Simulation summary

- bare Si0.5Ge0.5(100), with buckled dimers (p(2×2)), etch step CHF3(g) → CHF2 (on 1 Ge) + F (on 1 Si) (CHF3 breaking its C-F bond), 1.22 nm² cell: r2SCAN+rVV10 (remark: not checked against measurements; one random arrangement of the alloy) reactant adsorption energy (negative if bound) -0.26 eV, relative energy of the product (separated reactants = 0) -2.20 eV
- TaAs (I41md), free-standing 4.1 nm thick (001) film, thickness: 28 atomic layers, surfaces: nonequivalent, top termination: Ta: RPBE on rescaled r2SCAN geometries (remark: the relaxation wasn't fully converged) g(E_F), electronic density of states per atom at the Fermi level 0.209 states/(eV atom)